Q: What does r2SCAN give for Ba2Ta2O7 [Cmcm]?
A: The density is 7.64 g/cm³, the energy above competing phases is 14 meV/atom and the cohesive energy is 6.89 eV/atom.

Q: What does r2SCAN+U give for a (21-34)-oriented Mg3WO6 surface [R-3, rhombohedral]?
A: The surface energy is 1.28 J/m².